First-principles data

| compound | symmetry | system | functional | remark | surface formation energy [J/m2] |
|---|---|---|---|---|---|
| Pd2Au4In3 | C2/c | (001) surface, 5.1 Å film | hybrid DFT (HSE06) | doubtful: it includes the strain energy of another functional's geometry | 0.72 |
| Ti2Ta4Nb (010) | P-1, No. 2 | slab thickness = 6.1 Å | DFT-PBEsol | - | 2.59 |
| Ca3Ir4Sn4 (001) | I-43m, No. 217 | slab thickness = 8.0 Å | HSEsol | doubtful: it includes the strain energy of another functional's geometry | 1.54 |
| Zr3NbAl2C2 (11-20) | P3m1, No. 156 | slab thickness = 6.5 Å | hybrid DFT (HSE06) | doubtful: it includes the strain energy of another functional's geometry | 2.23 |
| BeAg2SnS4 | I-4 | (100) surface, 14.1 Å film | HISS | doubtful: it includes the strain energy of another functional's geometry | 0.82 |
| NbRhNi (010) | Amm2, No. 38 | slab thickness = 3.6 Å | MACE-MPA-0 (machine-learned potential) | - | 2.10 |
| Ba5Mg | C2/m | (100) surface, 13.6 Å film | DFT-PBEsol | - | 0.36 |
| SrZn3 | C2/m | (100) surface, 10.6 Å film | r²SCAN+rVV10 | - | 0.85 |
| Co2Pd2Ni (11-20) | R3m, No. 160 | slab thickness = 3.9 Å | hybrid DFT (HSE06) | doubtful: it includes the strain energy of another functional's geometry | 1.41 |
| CuZn8 (100) | I4/mmm, No. 139 | slab thickness = 8.0 Å | hybrid DFT (HSE06) | doubtful: it includes the strain energy of another functional's geometry | 0.81 |
| Mn2FeB2 (101) | P4/mbm, No. 127 | slab thickness = 6.4 Å | BEEF-vdW | doubtful: it includes the strain energy of another functional's geometry | 3.15 |
| scheelite-type PrAsO4 (001) | - | slab thickness = 5.7 Å | PBEsol+SOC | - | 0.72 |